Calculated properties

r2SCAN predicts that a neutral O vacancy (site 4 of 4) in NaNpCO5 [Pmn21] (32-atom cell) has a M_tot per cell of 8 μB and a largest local spin magnetic moment μ_spin of 2.166 μB.

PBEsol gives Si on the As site (Si_As) in tetragonal NaMgAsO4 [I-4] (1 in 5) a M_tot per cell of 1 μB and a largest local spin magnetic moment μ_spin of 0.199 μB.

r2SCAN gives the neutral Ti vacancy (V_Ti) in tetragonal TiGeO4 [I41md] (48-atom cell) (remark: doubtful: the moment doesn't fit the electron count, so bands are partly filled on this k-mesh) a M_tot per cell of 2.892 μB and a largest local spin magnetic moment μ_spin of 0.771 μB.

RS-DDH gives N on the O site (N_O) in cubic Mg2HfO4 [Fd-3m] (3.12% N) a M_tot per cell of 1 μB and a largest local spin magnetic moment μ_spin of 0.540 μB.